Computed values

Calculations on tetragonal (P42/nmc) Hf0.5Zr0.5O2 with Ba on 6.25% of the cation sites and Nb on 12.5% of the cation sites (stress-free, one quasi-random Hf13Zr13Nb4Ba2O64 cell) with r²SCAN+rVV10 (remark: the tetragonal cell is distorted, and is tetragonal only on average) yield a mean Nb charge state from Bader partitioning, positive for electron loss of 2.85 e, a mean Hf charge state from Bader partitioning, positive for electron loss of 2.73 e, a mean Zr charge state from Bader partitioning, positive for electron loss of 2.69 e, a mean Ba charge state from Bader partitioning, positive for electron loss of 1.56 e and a mean O charge state from Bader partitioning, positive for electron loss of -1.33 e.